Computed values

## Ag2Be6GaAlO10 (Pm)
DFT-r2SCAN results
magnetic moment: 0.00 μB per atom

## K11In(PO4)4 (P1)
r2SCAN+rVV10 results
formation energy: -2.37 eV per atom

## ZnMnS2 (I-42d)
DFT-r2SCAN results
bulk modulus: 69 GPa

## Hf2NbC3 (P-3m1)
DFT-r2SCAN results
density: 11.17 g/cm³
energy above competing phases: 1 meV/atom
cohesive energy: 7.95 eV/atom
states at Fermi level: 0.25 per eV per atom

## Ca2TeIBr (R3m)
r2SCAN+rVV10 results
density: 3.98 g/cm³
energy above competing phases: 9 meV/atom
cohesive energy: 3.98 eV/atom

## NaAg3Ni2O6 (R-3c), temperature: 600, bands: hse06, carriers: electrons, doping: 19
strained cells' stresses (r2SCAN) results
longitudinal modulus, as AMSET was given it: 200 GPa

## TiGeTe (0 0 1) (P4/nmm)
r2SCAN+rVV10 results
work function: 4.94 eV

## WMo2Tc3Al (1 1 0) (P4/mmm)
DFT-r2SCAN results
work function: 4.76 eV

## HfTaCP (P63mc)
DFT-r2SCAN results
volume: 14.2 Å³ per atom

## Au4WO5 (2 0 1) (I4)
r2SCAN+U results
remark: may be polar
surface energy: 0.64 J/m²

## RuRh3 (R-3m)
DFT-PBEsol results
density: 12.64 g/cm³
energy above competing phases: 13 meV/atom
states at Fermi level: 1.17 per eV per atom

## CaNi8F24 (R32)
DFT-r2SCAN results
largest atomic moment: 1.19 μB
magnetisation: 0.30 T
size of the spin polarisation at Fermi level: 100 %
lead of parallel spins over the best other order: 47 meV per magnetic atom

## KZnGaAl2P4 (P3m1)
DFT-PBEsol results
density: 3.06 g/cm³
energy above competing phases: 45 meV/atom

## Ho5RhAu9 (I4mm)
DFT-r2SCAN results
shear modulus: 40 GPa
Young's modulus: 107 GPa

## monoclinic zinc diarsenide
a thermal average over PBEsol's bands (fitted to HSE06's) results
holes' conductivity mass on HSE06's bands: 0.349 mₑ

## Ca3Sc2Ge3O12 (Ia-3d)
DFT-HSE06 results
calculated least direct gap: 5.54 eV